DFT results

compound & theory & r(C···Si) of the scissile bond in the transition structure [Å] & transition-state imaginary-mode wavenumber with immobile slab atoms, sign dropped [cm-1] & q_Bader(ads) at the TS [e] & ZPE correction to the forward barrier [eV] \\
\hline
breakdown of surface-bound SiHCH₃ to adsorbed CH₃ and SiH fragments on (010)-oriented ScSi (Sc/Si surface termination, unit cell edges c < a < b) & rev-vdW-DF2 & 2.75 & 210 & -1.06 & -0.09 \\